First-principles data

Calculations on ZrSiCSn (R3m, #160) with rev-vdW-DF2 yield a density of states within about 0.2 eV of the Fermi level of 0.544 states/eV per atom and a mean Fermi velocity of 3.719 10⁵ m/s.

Calculations on Zn2MgO3 (P3m1, #156) with PBE yield a hole mass (harmonic mean over directions) of 0.815 m_e.

Calculations on InLiTe2 (R3m, #160) (biaxially strained by -1% in the (0001) plane) with PET-OMat-S+D3(BJ) (machine-learned potential) yield an energy relative to the unstrained cell of 1.221 meV/atom and a mean in-plane stress, positive in tension of -0.635 GPa.

Calculations on SnO2 (P6222, #180) with revPBE yield a calculated band gap of 1.75 eV. In the lab, SnO2 (P42/mnm) shows a band gap of 3.62 eV (300 K).

Calculations on Ga2Tl2Se3Te (R3m, #160) with rev-vdW-DF2 yield a calculated band gap of 0.00 eV.

Calculations on Li2SiO3 (Cmc21, #36) (biaxially strained by -3.6% in the (001) plane) with PBEsol yield a calculated band gap of 5.40 eV.

With PET-OMat-S (machine-learned potential), we obtain for LuTbFe4 (F-43m) a volume of 15.6 Å³/atom.

Calculations on a sheet of Zr2Se3S with PBEsol yield a mean distance to the nearest neighbour of 2.622 Å, a height between the outermost atoms of 3.203 Å, a lattice constant a of 7.421 Å and a mean distance from the Zr site to its 6 nearest neighbours of 2.645 Å.

With MACE-MPA-0 (machine-learned potential), we obtain for MnVZr (Imma, #74) (-0.75% [010] uniaxial strain) an energy relative to the unstrained cell of 0.410 meV/atom and a uniaxial stress, positive in tension of -1.126 GPa.

With PBE, we obtain for Ti2ZrSr3O9 (P4/mmm, #123) a hole mass (harmonic mean over directions) of 1.473 m_e.

With WC, we obtain for WTiN (P3m1, #156) a density of states within about 0.2 eV of the Fermi level of 0.404 states/eV per atom and a mean Fermi velocity of 5.417 10⁵ m/s.

Calculations on Sn2STe3 (P3m1) with PBE yield a density of states within about 0.2 eV of the Fermi level of 0.497 states/eV per atom.